First-principles data

At the r2SCAN+D3(BJ)-ATM+SOC level, Hf4CN2 (I-4m2) shows a heat of formation of -1.44 eV per atom.